Relaxed structures from a DFT study of Be on In's site in InAl3P4 (P-43m)

They can include metastable forms and reference structures, such as a clean host or a free molecule. Learned potentials proposed many of the starting structures, and made any amorphous part.

A periodic cell (Al18BeIn5P24, charge -1), relaxed in r2SCAN with forces of up to 0.14 eV/Å left:
48
Lattice="-5.5794 -5.5794 5.5794 -5.5794 5.5794 5.5794 -5.5794 0 -11.1589" pbc="T T T"
Al -8.309 -0.009 -8.426
P -7.058 1.48 -7.03
Al -8.436 -2.855 -5.583
In -5.598 0 -5.579
Al -8.436 2.851 -5.609
P -9.873 -4.283 -4.3
P -7.067 -1.486 -4.141
P -9.709 1.462 -4.131
Al -11.157 -2.856 -2.863
Al -11.184 2.858 -2.861
Al -5.585 -2.791 -2.798
Al -8.378 -0.007 -2.802
Al -2.725 0.019 -2.729
P -7.054 -4.143 -1.489
P -9.711 -1.494 -1.493
P -4.126 -1.448 -1.458
P -7.036 1.444 -1.454
P -12.621 1.485 -1.504
P -9.707 4.134 -1.47
In -11.173 -0.001 -0.054
Al -8.371 -2.804 -0.009
In -5.572 -0.002 0.035
Al -8.37 2.802 -0.006
P -1.298 -1.285 1.286
P -12.619 -1.45 1.438
P -9.707 1.442 1.437
P -9.684 -4.141 1.475
P -7.031 -1.495 1.478
P -4.122 1.484 1.484
P -7.026 4.137 1.451
Al -14.015 0.022 2.71
Al -5.586 -2.86 2.848
Al -11.157 -2.79 2.779
Al -8.362 -0.007 2.786
Al -5.558 2.853 2.846
P -9.669 -1.492 4.121
P -4.099 -1.457 4.09
P -7.032 1.459 4.119
P -6.873 -4.283 4.287
Be -5.583 -5.576 5.567
Al -8.302 -2.851 5.573
In -11.133 -0.001 5.559
In -5.574 -0.013 5.569
Al -8.307 2.855 5.591
P -9.679 1.483 7.016
P -7.055 -1.446 7.051
Al -8.435 -0.012 8.411
P -9.869 -1.288 9.859

A periodic cell (Al18BeIn5P24, charge +1), relaxed in r2SCAN with forces of up to 0.13 eV/Å left:
48
Lattice="-5.5794 -5.5794 5.5794 -5.5794 5.5794 5.5794 -5.5794 0 -11.1589" pbc="T T T"
P -6.372 -0.777 -9.574
Al -8.262 0.163 -8.37
P -7.126 1.543 -6.861
Al -8.183 -2.591 -5.891
In -11.133 -0.006 -5.544
In -5.6 0.019 -5.537
Al -8.467 2.922 -5.521
P -7.12 -1.5 -4.128
P -9.711 1.484 -4.105
P -10.328 -4.73 -3.97
Al -8.417 0 -2.772
Al -2.716 0.026 -2.783
Al -5.594 2.79 -2.78
Al -11.033 2.912 -2.775
Al -11.289 -2.879 -2.749
P -12.564 1.472 -1.573
P -7.099 -4.143 -1.49
P -9.748 -1.517 -1.506
P -4.17 -1.426 -1.533
P -7.033 1.422 -1.444
P -9.662 4.074 -1.278
Al -8.407 -2.809 -0.018
In -11.171 -0.021 -0.024
In -5.569 -0.009 0.039
Al -8.318 2.728 0.081
P -7.038 -1.504 1.431
P -4.099 1.492 1.444
P -9.701 -4.126 1.49
P -12.636 -1.418 1.493
P -9.709 1.403 1.471
P -7 4.122 1.473
Al -11.206 2.738 2.749
Al -5.598 -2.831 2.775
Al -8.366 -0.065 2.765
Al -5.505 2.868 2.811
Al -14.047 -0.091 2.852
P -4.116 -1.388 4.001
P -9.668 -1.5 4.123
P -6.964 1.41 4.057
P -6.877 -4.248 4.2
Al -8.6 2.537 5.231
Al -8.295 -2.849 5.536
In -11.177 -0.035 5.521
P -7.039 -1.478 7.022
P -9.681 1.469 6.991
Al -8.393 -0.026 8.345
P -9.816 -1.275 9.803
Be -11.146 0.033 10.862

A periodic cell (Al18BeIn5P24, charge +1), relaxed in r2SCAN with forces of up to 0.14 eV/Å left:
48
Lattice="-5.5794 -5.5794 5.5794 -5.5794 5.5794 5.5794 -5.5794 0 -11.1589" pbc="T T T"
Al -8.205 0.056 -8.36
P -6.838 1.451 -7.045
Al -8.391 -2.802 -5.654
In -11.033 0.105 -5.697
Al -8.272 2.731 -5.692
In -5.478 -0.015 -5.553
P -9.81 -4.229 -4.345
P -12.429 -1.366 -4.242
P -7.047 -1.439 -4.178
P -9.652 1.539 -4.182
Al -11.052 -2.781 -2.888
Al -11.171 2.888 -2.908
Al -5.611 -2.731 -2.802
Al -8.349 0.042 -2.844
Al -2.772 0.122 -2.715
P -12.622 1.484 -1.576
P -7.07 -4.096 -1.517
P -9.656 -1.415 -1.508
P -7.04 1.541 -1.471
P -9.706 4.151 -1.536
P -4.131 -1.357 -1.429
In -11.15 0.057 -0.094
Al -8.355 -2.749 -0.029
In -5.708 0.012 -0.016
Al -8.433 2.849 -0.048
P -12.627 -1.398 1.348
P -1.313 -1.236 1.263
P -9.726 1.506 1.431
P -7.169 4.266 1.377
P -9.675 -4.056 1.477
P -7.036 -1.436 1.529
P -3.909 1.917 1.837
Al -11.178 -2.718 2.731
Al -14.001 0.037 2.675
Al -8.444 0.027 2.788
Al -5.98 2.866 2.766
Al -5.551 -2.793 2.861
P -3.902 3.609 3.502
P -4.041 -1.389 4.035
P -9.722 -1.447 4.123
P -7.157 1.463 4.164
P -6.898 -4.192 4.284
In -11.165 0.062 5.533
Al -8.251 -2.67 5.55
Al -8.369 2.917 5.615
Be -5.888 -5.202 5.868
P -9.712 1.511 7.008
Al -8.292 0.001 8.174

A periodic cell (Al36BeIn11P48, charge -1), relaxed in r2SCAN:
96
Lattice="5.5794 11.1589 5.5794 5.5794 5.5794 -11.1589 -5.5794 11.1589 -5.5794" pbc="T T T"
P 1.454 15.284 -12.622
Al 2.784 13.953 -11.165
In 0.004 16.75 -11.175
Al 2.792 19.53 -11.17
P 4.128 9.701 -9.705
P 1.456 12.62 -9.696
P -1.449 15.29 -9.713
P 4.127 15.286 -9.704
P 1.464 18.201 -9.699
P 4.13 20.86 -9.707
P 7.038 23.78 -9.697
Al 5.599 8.303 -8.438
Al 2.792 11.15 -8.372
Al -0.009 13.951 -8.362
Al 5.592 13.959 -8.364
Al 2.79 16.737 -8.363
Al 5.594 19.533 -8.363
Al 2.798 22.322 -8.371
Al 5.561 25.171 -8.434
P 4.118 7.041 -7.051
P 7.028 9.674 -7.067
P 4.135 23.798 -7.063
P 1.445 9.711 -7.029
P -1.471 12.62 -7.041
P 4.122 12.623 -7.043
P 1.446 15.295 -7.02
P 7.047 15.287 -7.029
P 4.117 18.207 -7.034
P 7.06 20.84 -7.015
P 1.458 20.868 -7.03
Al 2.796 8.372 -5.588
In -0.015 11.172 -5.576
In 5.609 11.17 -5.601
Al -2.858 13.883 -5.561
Al 2.792 13.954 -5.576
Al 8.44 14.015 -5.558
In -0.021 16.749 -5.551
In 5.592 16.749 -5.58
Al 2.785 19.532 -5.561
Al 8.435 19.464 -5.592
In 5.575 22.32 -5.58
P -4.28 12.458 -4.281
P 9.864 15.442 -4.282
P 1.462 7.041 -4.123
P -1.463 9.705 -4.128
P 4.14 9.715 -4.136
P 1.461 12.622 -4.115
P 7.07 12.638 -4.135
P -1.487 15.255 -4.132
P 4.128 15.29 -4.122
P 1.443 18.218 -4.088
P 7.042 18.198 -4.117
P 4.099 20.879 -4.098
Al -2.855 11.174 -2.855
Al 8.434 16.716 -2.857
Al 2.787 5.571 -2.788
Al -0.007 8.374 -2.796
Al 5.583 8.375 -2.788
Al 2.797 11.158 -2.79
Al -0.013 13.95 -2.788
Al 5.596 13.953 -2.794
Al -2.783 16.73 -2.782
Al 2.788 16.744 -2.781
Al 5.574 19.527 -2.791
Al 0.021 19.596 -2.719
Al 2.721 22.297 -2.725
P 1.455 4.12 -1.453
P -1.463 7.037 -1.463
P 4.117 7.044 -1.459
P 1.455 9.707 -1.454
P -1.483 12.607 -1.483
P 4.125 12.627 -1.461
P 1.452 15.28 -1.45
P 7.06 15.299 -1.481
P -1.46 18.206 -1.461
P 4.096 18.221 -1.445
P 1.298 21.021 -1.294
Be 0.001 0.003 -0.001
In 0 5.579 -0.001
Al 2.794 8.378 0.012
In 0.002 11.177 0.001
In 5.579 11.169 0.013
Al 8.37 13.949 -0.007
Al 2.795 13.953 0.014
In 5.578 16.741 -0.005
In 0 16.758 -0.001
Al 2.724 19.59 -0.017
P 1.463 7.035 1.463
P 4.13 9.707 1.465
P 1.484 12.611 1.484
P 7.043 12.621 1.461
P 4.145 15.261 1.48
Al 2.785 16.728 2.785
Al 2.858 11.178 2.857
Al 5.566 13.884 2.855
P 4.282 12.463 4.282

A periodic cell (Al36BeIn11P48, charge +1), relaxed in r2SCAN:
96
Lattice="5.5794 11.1589 5.5794 5.5794 5.5794 -11.1589 -5.5794 11.1589 -5.5794" pbc="T T T"
Al 0.052 14.016 -14.008
P 1.483 15.294 -12.608
P 4.002 23.716 -12.547
Al 2.879 8.343 -11.167
In 0.159 11.242 -11.218
Al -2.716 13.929 -11.158
In 0.033 16.75 -11.152
Al 2.807 19.527 -11.162
Al 2.827 13.985 -11.145
Be 5.291 5.892 -10.85
P 4.153 9.712 -9.695
P 7.028 12.627 -9.69
P 1.521 12.672 -9.654
P -1.416 15.293 -9.688
P 4.149 15.322 -9.684
P 1.485 18.205 -9.685
P 7.059 18.225 -9.668
P 4.141 20.87 -9.704
Al 2.891 5.551 -8.397
Al 5.597 8.323 -8.404
Al 0.12 8.367 -8.362
Al 8.3 11.126 -8.352
Al 2.839 11.172 -8.35
Al 0.059 19.563 -8.358
Al 2.836 22.341 -8.359
Al 0 13.953 -8.335
Al 5.592 13.978 -8.348
Al 2.814 16.768 -8.343
Al 8.381 16.803 -8.276
Al 5.596 19.554 -8.347
P 4.206 23.806 -7.075
P 4.151 7.034 -7.03
P 1.524 9.718 -7.005
P 7.007 9.664 -7.029
P -1.476 12.57 -7.044
P 4.149 12.643 -7.009
P 1.486 15.322 -6.965
P 7.044 15.304 -7.009
P 4.131 18.222 -6.996
P 7.123 20.844 -7.049
P 1.496 20.896 -7.006
Al 2.85 8.373 -5.557
In 0.018 11.153 -5.583
In 5.622 11.187 -5.563
Al -2.84 13.882 -5.583
In -0.141 16.672 -5.606
In 5.607 16.771 -5.551
In 0.158 5.506 -5.512
Al 2.819 13.953 -5.529
Al 8.391 14.034 -5.523
Al 2.896 19.643 -5.55
P -4.254 12.48 -4.261
P 9.893 15.425 -4.274
P -1.487 9.695 -4.182
P 4.336 20.913 -4.184
P 1.521 7.06 -4.076
P 4.169 9.727 -4.1
P 1.465 12.612 -4.112
P 7.075 12.65 -4.094
P -1.486 15.241 -4.07
P 4.147 15.314 -4.103
P 7.123 18.186 -4.119
P 1.688 18.617 -3.688
Al 2.882 22.256 -2.916
Al -2.728 5.567 -2.806
Al 2.832 5.58 -2.765
Al -0.019 8.379 -2.816
Al -2.837 11.156 -2.847
Al 2.81 11.167 -2.777
Al 0.033 13.941 -2.756
Al 5.605 13.965 -2.763
Al -0.388 19.537 -2.787
Al 0.057 2.732 -2.709
Al 2.901 16.747 -2.676
P 1.673 20.293 -2.017
P -1.446 7.053 -1.456
P 1.423 9.728 -1.482
P -1.473 12.611 -1.49
P 7.134 15.255 -1.471
P 1.491 4.141 -1.433
P 4.143 7.111 -1.428
P 4.136 12.632 -1.446
P 1.489 15.295 -1.432
P 4.329 18.126 -1.407
Al 2.877 19.397 -0.06
In 0.005 5.591 -0.003
Al 2.72 8.403 -0.01
In 0.013 11.203 0.009
In 5.601 11.187 0.008
Al 2.83 13.963 0.036
In 0.023 16.75 0.007
P 4.008 9.795 1.406
P 1.502 18.19 1.442
P 7.087 12.604 1.462
P 4.211 15.243 1.494
P 4.303 12.479 4.274

A periodic cell (Al18BeIn5P24, charge +1), relaxed in HSE06 with forces of up to 0.18 eV/Å left:
48
Lattice="-5.5794 -5.5794 5.5794 -5.5794 5.5794 5.5794 -5.5794 0 -11.1589" pbc="T T T"
Al -8.203 0.061 -8.366
P -6.839 1.456 -7.045
Al -8.395 -2.806 -5.653
In -11.026 0.106 -5.696
Al -8.276 2.727 -5.689
In -5.482 -0.016 -5.549
P -9.815 -4.231 -4.347
P -12.43 -1.364 -4.243
P -7.05 -1.447 -4.176
P -9.655 1.544 -4.172
Al -11.051 -2.781 -2.892
Al -11.173 2.894 -2.901
Al -5.611 -2.735 -2.801
Al -8.349 0.042 -2.844
Al -2.773 0.125 -2.717
P -12.629 1.486 -1.58
P -7.071 -4.103 -1.52
P -9.662 -1.413 -1.506
P -7.036 1.544 -1.474
P -9.7 4.149 -1.527
P -4.132 -1.356 -1.431
In -11.158 0.061 -0.097
Al -8.349 -2.746 -0.033
In -5.73 -0.016 -0.035
Al -8.428 2.844 -0.04
P -12.628 -1.4 1.347
P -1.311 -1.237 1.263
P -9.735 1.504 1.429
P -7.161 4.274 1.372
P -9.668 -4.054 1.467
P -7.039 -1.441 1.539
P -3.902 1.928 1.849
Al -11.171 -2.719 2.724
Al -14.006 0.036 2.671
Al -8.445 0.035 2.787
Al -5.98 2.865 2.767
Al -5.544 -2.794 2.863
P -3.902 3.608 3.506
P -4.033 -1.388 4.033
P -9.718 -1.446 4.121
P -7.156 1.462 4.174
P -6.901 -4.189 4.28
In -11.155 0.069 5.532
Al -8.253 -2.673 5.554
Al -8.371 2.921 5.618
Be -5.889 -5.205 5.861
P -9.704 1.512 7.013
Al -8.294 -0.002 8.176

A periodic cell (Al18BeIn5P24, charge -1), relaxed in HSE06:
48
Lattice="-5.5794 -5.5794 5.5794 -5.5794 5.5794 5.5794 -5.5794 0 -11.1589" pbc="T T T"
P -7.066 1.479 -7.039
Al -8.441 -2.852 -5.586
In -5.606 0.002 -5.584
Al -8.433 2.855 -5.613
P -9.868 -4.28 -4.296
P -7.067 -1.488 -4.143
P -9.704 1.462 -4.136
Al -11.156 -2.858 -2.863
Al -11.19 2.851 -2.868
Al -5.584 -2.788 -2.796
Al -8.374 -0.005 -2.802
Al -2.724 0.025 -2.728
P -7.055 -4.141 -1.49
P -9.708 -1.494 -1.494
P -4.113 -1.456 -1.457
P -12.618 1.483 -1.495
P -9.72 4.13 -1.472
P -7.03 1.443 -1.449
In -11.17 -0.005 -0.052
Al -8.369 -2.802 -0.006
In -5.559 -0.004 0.032
Al -8.371 2.805 -0.01
P -1.292 -1.284 1.282
P -12.619 -1.45 1.441
P -9.707 1.446 1.436
P -9.689 -4.144 1.47
P -7.025 -1.488 1.474
P -4.119 1.485 1.487
P -7.029 4.131 1.458
Al -14.018 0.02 2.714
Al -2.731 -0.018 2.727
Al -5.584 -2.855 2.845
Al -11.155 -2.79 2.78
Al -8.366 -0.008 2.785
Al -5.553 2.856 2.85
P -9.676 -1.487 4.129
P -4.11 -1.446 4.096
P -7.038 1.465 4.114
P -6.866 -4.283 4.28
Be -5.577 -5.572 5.569
Al -8.302 -2.858 5.566
In -11.143 0 5.564
In -5.587 -0.009 5.573
Al -8.305 2.85 5.603
P -7.06 -1.457 7.048
P -9.683 1.474 7.019
Al -8.427 -0.013 8.412
P -9.864 -1.282 9.858

A periodic cell (Al18BeIn5P24, net moment 1 μB), relaxed in HSE06 with forces of up to 0.15 eV/Å left:
48
Lattice="-5.5794 -5.5794 5.5794 -5.5794 5.5794 5.5794 -5.5794 0 -11.1589" pbc="T T T"
P -7.065 1.491 -7.035
Al -8.441 -2.856 -5.585
In -5.604 -0.002 -5.58
Al -8.439 2.852 -5.609
P -9.885 -4.281 -4.312
P -7.066 -1.486 -4.145
P -9.704 1.465 -4.129
Al -11.16 -2.858 -2.869
Al -11.182 2.855 -2.866
Al -5.587 -2.792 -2.795
Al -8.375 -0.022 -2.801
Al -2.721 0.012 -2.726
P -7.058 -4.141 -1.491
P -9.715 -1.494 -1.494
P -4.124 -1.444 -1.454
P -12.621 1.496 -1.505
P -7.038 1.451 -1.456
P -9.713 4.141 -1.469
In -11.172 -0.009 -0.056
Al -8.371 -2.807 -0.009
In -5.57 -0.008 0.037
Al -8.37 2.802 -0.006
P -1.29 -1.278 1.28
P -12.618 -1.445 1.438
P -9.706 1.449 1.441
P -9.682 -4.14 1.477
P -7.026 -1.495 1.477
P -4.121 1.495 1.487
P -7.023 4.143 1.451
Al -14.019 0.014 2.708
Al -2.727 -0.024 2.728
Al -11.154 -2.792 2.779
Al -8.364 -0.02 2.783
Al -5.559 2.854 2.849
Al -5.583 -2.86 2.851
P -9.671 -1.488 4.126
P -4.101 -1.447 4.092
P -7.035 1.464 4.116
P -6.858 -4.281 4.297
Al -8.298 -2.854 5.572
In -11.131 -0.002 5.56
In -5.576 -0.016 5.57
Al -8.303 2.852 5.593
Be -5.583 5.564 5.569
P -7.057 -1.441 7.049
P -9.675 1.491 7.019
Al -8.435 -0.025 8.415
P -9.873 -1.279 9.864

A periodic cell (Al18BeIn5P24, charge +1), relaxed in DD-RSH-CAM with forces of up to 0.13 eV/Å left:
48
Lattice="-5.5794 -5.5794 5.5794 -5.5794 5.5794 5.5794 -5.5794 0 -11.1589" pbc="T T T"
Al -8.202 0.059 -8.369
P -6.842 1.458 -7.048
Al -8.395 -2.805 -5.654
In -11.026 0.107 -5.698
Al -8.278 2.729 -5.69
In -5.482 -0.017 -5.549
P -9.812 -4.233 -4.349
P -12.432 -1.366 -4.241
P -7.053 -1.449 -4.174
P -9.653 1.546 -4.17
Al -11.049 -2.783 -2.894
Al -11.173 2.893 -2.901
Al -5.611 -2.734 -2.8
Al -8.348 0.043 -2.843
Al -2.775 0.126 -2.716
P -12.632 1.487 -1.582
P -7.073 -4.102 -1.522
P -9.66 -1.417 -1.509
P -7.036 1.544 -1.474
P -9.698 4.147 -1.53
P -4.131 -1.357 -1.431
In -11.157 0.061 -0.098
Al -8.348 -2.746 -0.033
In -5.72 -0.006 -0.024
Al -8.428 2.843 -0.041
P -12.63 -1.401 1.348
P -1.31 -1.24 1.262
P -9.733 1.506 1.431
P -7.166 4.275 1.373
P -9.667 -4.051 1.469
P -7.04 -1.442 1.541
P -3.9 1.931 1.852
Al -11.172 -2.719 2.725
Al -14.006 0.036 2.671
Al -8.446 0.034 2.787
Al -5.984 2.865 2.767
Al -5.544 -2.793 2.863
P -3.906 3.609 3.507
P -4.03 -1.39 4.029
P -9.715 -1.45 4.119
P -7.161 1.463 4.173
P -6.899 -4.19 4.278
In -11.154 0.069 5.532
Al -8.252 -2.676 5.553
Al -8.373 2.922 5.619
Be -5.885 -5.209 5.857
P -9.703 1.514 7.016
Al -8.296 -0.004 8.177

A periodic cell (Al18BeIn5P24, charge -1), relaxed in DD-RSH-CAM:
48
Lattice="-5.5794 -5.5794 5.5794 -5.5794 5.5794 5.5794 -5.5794 0 -11.1589" pbc="T T T"
P -7.068 1.481 -7.04
Al -8.441 -2.852 -5.585
In -5.606 0.002 -5.584
Al -8.433 2.855 -5.613
P -9.868 -4.28 -4.296
P -7.07 -1.49 -4.141
P -9.703 1.464 -4.134
Al -11.157 -2.858 -2.863
Al -11.191 2.851 -2.868
Al -5.584 -2.788 -2.796
Al -8.374 -0.005 -2.802
Al -2.724 0.025 -2.728
P -7.057 -4.139 -1.492
P -9.705 -1.497 -1.497
P -4.11 -1.458 -1.46
P -7.032 1.445 -1.45
P -12.621 1.486 -1.497
P -9.717 4.128 -1.475
In -11.169 -0.005 -0.053
Al -8.369 -2.802 -0.006
In -5.558 -0.004 0.032
Al -8.371 2.806 -0.009
P -1.292 -1.284 1.283
P -12.622 -1.451 1.443
P -9.706 1.448 1.438
P -9.687 -4.142 1.472
P -7.028 -1.49 1.477
P -4.117 1.488 1.49
P -7.031 4.13 1.46
Al -14.019 0.021 2.714
Al -2.73 -0.018 2.727
Al -5.584 -2.855 2.846
Al -11.156 -2.79 2.78
Al -8.366 -0.007 2.786
Al -5.553 2.856 2.85
P -9.673 -1.49 4.126
P -4.107 -1.449 4.093
P -7.04 1.467 4.113
P -6.866 -4.282 4.281
Be -5.577 -5.573 5.568
Al -8.302 -2.858 5.566
In -11.142 0 5.563
In -5.586 -0.01 5.572
Al -8.305 2.85 5.604
P -9.681 1.476 7.021
P -7.062 -1.458 7.051
Al -8.427 -0.013 8.413
P -9.862 -1.284 9.857

A periodic cell (Al18BeIn5P24, net moment 1 μB), relaxed in DD-RSH-CAM with forces of up to 0.12 eV/Å left:
48
Lattice="-5.5794 -5.5794 5.5794 -5.5794 5.5794 5.5794 -5.5794 0 -11.1589" pbc="T T T"
P -7.068 1.494 -7.038
Al -8.442 -2.855 -5.584
In -5.604 -0.003 -5.581
Al -8.438 2.852 -5.609
P -9.884 -4.281 -4.311
P -7.069 -1.488 -4.143
P -9.702 1.467 -4.127
Al -11.159 -2.858 -2.869
Al -11.183 2.856 -2.866
Al -5.587 -2.791 -2.795
Al -8.375 -0.022 -2.801
Al -2.721 0.012 -2.726
P -7.06 -4.138 -1.493
P -9.713 -1.497 -1.497
P -4.122 -1.447 -1.456
P -12.624 1.499 -1.507
P -7.04 1.453 -1.458
P -9.711 4.138 -1.472
In -11.172 -0.009 -0.057
Al -8.371 -2.807 -0.009
In -5.57 -0.009 0.038
Al -8.37 2.803 -0.006
P -1.29 -1.278 1.28
P -12.621 -1.446 1.44
P -9.704 1.451 1.443
P -9.68 -4.138 1.478
P -7.029 -1.497 1.479
P -4.117 1.498 1.49
P -7.025 4.142 1.453
Al -14.019 0.014 2.708
Al -2.727 -0.026 2.728
Al -11.154 -2.792 2.779
Al -8.364 -0.021 2.784
Al -5.559 2.855 2.849
Al -5.583 -2.86 2.852
P -9.668 -1.492 4.124
P -4.098 -1.45 4.089
P -7.038 1.466 4.114
P -6.86 -4.281 4.296
Al -8.297 -2.854 5.571
In -11.13 -0.002 5.56
In -5.576 -0.017 5.569
Al -8.303 2.852 5.593
Be -5.582 5.565 5.569
P -9.672 1.494 7.023
P -7.059 -1.443 7.051
Al -8.435 -0.026 8.415
P -9.873 -1.281 9.863
